DFT results

formula & symmetry & theory & result & experiment \\
\hline
wurtzite MgSe & P63mc & HSE06 hybrid DFT & theoretical smallest direct gap 3.69 eV; theoretical band gap with SOC 3.57 eV; theoretical direct band gap with SOC 3.57 eV & MgSe (zinc blende, F-43m): band gap = 4.05 eV (300 K) \\
H6 N2 Se4 Zn1 & P2$_1$, monoclinic & r2SCAN+rVV10 & theoretical smallest direct gap 1.35 eV & - \\
manganese chromium tin oxide MnCrSnO$_6$ & P4$_2$nm, tetragonal & HSE06 hybrid DFT & theoretical smallest direct gap 2.30 eV; theoretical band gap with SOC 2.21 eV & - \\
sodium lithium bromide Na$_2$LiBr$_3$ & C2/m, monoclinic & HSE06 hybrid DFT & theoretical smallest direct gap 5.66 eV; theoretical band gap with SOC 5.48 eV; theoretical direct band gap with SOC 5.48 eV & - \\
As2 Ce1 K2 O6 & P$\bar{3}$m1, trigonal & HSE06 hybrid DFT & theoretical smallest direct gap 3.03 eV; theoretical band gap with SOC 2.95 eV & - \\
lithium silver titanium selenide LiAg$_3$TiSe$_4$ & P$\bar{4}$3m, cubic & HSE06 hybrid DFT & theoretical smallest direct gap 2.48 eV; theoretical band gap with SOC 2.09 eV & - \\
12H-Na$_2$Ba$_6$Ru$_2$V$_2$O$_{17}$ & - & HSE06 hybrid DFT & theoretical smallest direct gap 2.90 eV & - \\
Na3Al(HPO4)(PO4)(OH) & C2/m & HSE06 hybrid DFT & theoretical smallest direct gap 6.48 eV; theoretical band gap with SOC 6.48 eV & - \\